Calculations on FeZn2Ag (P4/mmm) with DFT-PBEsol yield a cell volume per atom of 13.6 Å³ per atom.